First-principles data

Ir4 Zn1 Zr1 (space group F-43m) was studied in LDA, where its E$_{form}$ equals -0.27 eV atom⁻¹.

CsO3Cl (space group P21/m) was studied in PBEsol, where its E$_{form}$ equals -0.86 eV atom⁻¹. Experimentally, CsO3Cl (R3m) has a formation enthalpy of -411.7 kJ/mol (298.15 K).

Within PBEsol, Fe1 Mn1 Pt6 (space group P4/mmm) (remark: doubtful: it includes the strain energy of another functional's geometry) is found to have an E$_{form}$ of -0.22 eV atom⁻¹.

Within PBE+D3, Bi4 O3 Te3 (space group C2) (remark: doubtful: it includes the strain energy of another functional's geometry) is found to have an E$_{form}$ of -0.53 eV atom⁻¹.

Within LDA, Al3 N8 V3 (space group P-6) is found to have an E$_{form}$ of -1.15 eV atom⁻¹.

SiAl2 (space group P-3m1) was studied in vdW-DF2 (remark: doubtful: it includes the strain energy of another functional's geometry), where its E$_{form}$ equals 0.36 eV atom⁻¹.

Al3NP2 (space group P3m1) was studied in PET-OMat-S (machine-learned potential), where its E$_{form}$ equals -0.61 eV atom⁻¹.

Within PBE, ordered Sn$_{0.5}$Ge$_{0.25}$Si$_{0.25}$ (space group R3m) is found to have an E$_{form}$ of 0.07 eV atom⁻¹.

Y3Sc2AlN6 (space group P3m1) (P3m1 order with 21% unlike pairs) was studied in PET-MAD-S 1.6 (machine-learned potential), where its E$_{form}$ equals -1.86 eV atom⁻¹.

Within LAK, Al4As2NSb (space group Pm) (remark: doubtful: it includes the strain energy of another functional's geometry) is found to have an E$_{form}$ of -0.42 eV atom⁻¹.

C14 ScFe$_2$ (spins ferromagnetic) was studied in PBEsol, where its E$_{form}$ equals -0.28 eV atom⁻¹.

Within SevenNet-l3i5 (machine-learned potential), InScSe3 (space group R-3c) is found to have an E$_{form}$ of -1.00 eV atom⁻¹.

Within revTPSS, Mo1 Re1 S2 Se2 (space group P-6m2) (remark: doubtful: it includes the strain energy of another functional's geometry) is found to have an E$_{form}$ of -0.50 eV atom⁻¹.

Na4Li2FeO4 (space group P42/nmc) was studied in PBE+U, where its E$_{form}$ equals -1.63 eV atom⁻¹.

tetragonal tin monophosphide was studied in PBE+D3(BJ), where its E$_{form}$ equals -0.06 eV atom⁻¹.

Co1 Fe3 (space group P4/mmm) was studied in PBE, where its E$_{form}$ equals -0.05 eV atom⁻¹.